First-principles data

r2SCAN gives ZnBe2I4Br2 (Ibam) a ratio of the heavier carrier's mean mass to the lighter one's of 1.01 and a mean mass of the heavier carrier of 1.58 mₑ.